At the PBEsol on HSE06 geometries level, the nitrogen–vacancy pair in silicon (charge 0, spin 1/2, about Cs symmetry, nucleus: Si with 4 Si at 2.34 to 2.38 Å, 5.9 Å from the atom with the most spin, mean of 2 alike) (remark: the isotropic part lacks core polarization) shows a ²⁹Si isotropic hyperfine coupling constant of -17.4 MHz and an anisotropic HF interaction constant b for ²⁹Si (defined by A∥ = a + 2b) of -3.76 MHz.
At the DD-PBE0 on HSE06 geometries level, an interstitial oxygen atom paired with interstitial carbon in 4H-silicon carbide (4H polytype, charge -1, spin 1/2, about Cs symmetry, nucleus: Si with 4 C at 1.82 to 1.93 Å and 1 O at 1.93 Å, 1.82 Å from the atom with the most spin) (remark: the isotropic part lacks core polarization) shows a ²⁹Si isotropic hyperfine coupling constant of 29.2 MHz and an anisotropic HF interaction constant b for ²⁹Si (defined by A∥ = a + 2b) of 0.57 MHz.
According to DD-PBE0 on HSE06 geometries, a fluorine-on-oxygen substitution paired with a carbon-on-silicon substitution in alpha-quartz silica (charge 0, spin 1/2, about C1 symmetry, nucleus: Si with 4 O at 1.61 to 1.64 Å, 2.67 Å from the atom with the most spin) (remark: the isotropic part lacks core polarization) has a ²⁹Si isotropic hyperfine coupling constant of -14.9 MHz and an anisotropic HF interaction constant b for ²⁹Si (defined by A∥ = a + 2b) of -1.95 MHz.
At the HSE06 hybrid DFT level, an interstitial hydrogen atom paired with an interstitial hydrogen atom in sinoite (disilicon dinitride oxide) (charge +1, spin 1/2, about C1 symmetry, nucleus: Si with 1 O at 1.62 Å and 3 N at 1.72 to 1.73 Å, 2.72 Å from the atom with the most spin) (remark: this charge is never the stable one; the isotropic part lacks core polarization) shows a ²⁹Si isotropic hyperfine coupling constant of -1.20 MHz and an anisotropic HF interaction constant b for ²⁹Si (defined by A∥ = a + 2b) of -0.60 MHz.
According to r2SCAN on HSE06 geometries, an interstitial titanium atom in β-silicon nitride (charge +2, spin 1, about S6 symmetry, nucleus: Si with 4 N at 1.70 to 1.77 Å, 2.84 Å from the atom with the most spin, mean of 6 alike) (remark: the isotropic part lacks core polarization) has a ²⁹Si isotropic hyperfine coupling constant of -1.27 MHz and an anisotropic HF interaction constant b for ²⁹Si (defined by A∥ = a + 2b) of -0.64 MHz.